Calculated properties

orthorhombic Ba7ZrN6 (space group Pbcn) by r²SCAN -> B0 54 GPa